Q: What does r²SCAN give for Ti10CoAs5 in I422?
A: The theoretical density is 6.16 g cm⁻³, the energy relative to competing phases is 29 meV atom⁻¹, the cohesive energy of the solid is 5.00 eV/atom and the DOS at EF is 0.67 per eV per atom.